DFT results

Crystal & Symmetry & Functional & Result \\
\hline
BaCaO6Ti2 & Amm2 & r²SCAN & high-frequency dielectric constant 4.83; minimum optical phonon frequency at q = 0 93 cm-1; frequency of the highest optical mode at the Γ point (LO–TO splitting included) 823 cm-1; mean polar phonon frequency 211 cm-1 \\
cubic zirconium pyrovanadate & Pa-3 & r²SCAN & high-frequency dielectric constant 3.86; frequency of the lowest-lying optical mode 49 cm-1; frequency of the highest optical mode at the Γ point (LO–TO splitting included) 1046 cm-1; highest principal index of refraction 1.96; largest principal Born effective charge of Zr 7.82 e \\